Relaxed structures from a DFT study of a free-standing 0.62 nm diameter [100] nanowire of Al3Zr (I4/mmm); D023 structure, 7 atoms per repeat

They can include metastable forms, forms that only their symmetry keeps from distorting, and reference structures, such as a clean host or a free molecule. Many lattices were held, and may come from another functional.

A wire (5 Al and 2 Zr atoms), relaxed in PBEsol:
7
Lattice="3.998 0 0 0 16.3 0 0 -8.15 14.1162" pbc="T F F"
Zr 0 4.075 4.628
Al 0 2.101 6.48
Al 1.999 4.075 6.516
Al 0 6.049 6.48
Al 1.999 2.109 8.352
Al 1.999 6.041 8.352
Zr 0 4.075 8.598

A wire (5 Al and 2 Zr atoms), relaxed in r2SCAN:
7
Lattice="3.998 0 0 0 16.3 0 0 -8.15 14.1162" pbc="T F F"
Zr 0 4.075 4.618
Al 0 2.103 6.488
Al 1.999 4.075 6.522
Al 0 6.047 6.489
Al 1.999 2.096 8.327
Al 1.999 6.054 8.327
Zr 0 4.075 8.636

A wire (5 Al and 2 Zr atoms, net moment 1.3 μB), relaxed in r2SCAN:
7
Lattice="3.998 0 0 0 16.3 0 0 -8.15 14.1162" pbc="T F F"
Zr 0 4.075 4.589
Al 0 2.099 6.5
Al 1.999 4.075 6.514
Al 0 6.051 6.5
Al 1.999 2.106 8.328
Al 1.999 6.044 8.328
Zr 0 4.075 8.648
